Calculated properties

When I in place of one Ti atom 4.7 Å below the Si-terminated C54-TiSi2(111) surface (axes a < b < c) is calculated with rev-vdW-DF2 (remark: this method missed its lab check on pure metals; the clean surface is partly reconstructed), the substitution energy (I taken from gaseous HI minus ½ H2, Ti returned to solid Ti) is 6.36 eV.
We ran BEEF-vdW on rescaled rev-vdW-DF2 geometries on a single P-for-Mo substitution 5.0 Å under the terminating Si plane of tetragonal MoSi<sub>2</sub>(112) (remark: the same calculation in rev-vdW-DF2 missed its lab check on pure metals) and found that its substitution energy (P taken from gaseous PH3 minus 3/2 H2, Mo returned to solid Mo) is 4.46 eV.
When Mo(100) with one Mo atom 1.4 Å below the surface replaced by Pt is calculated with rev-vdW-DF2 (remark: this method missed its lab check on pure metals), the substitution energy (Pt taken from solid Pt, Mo returned to solid Mo) is 0.06 eV and the segregation energy (from the like site 4.6 Å deep, negative if this site is favored) is -0.09 eV.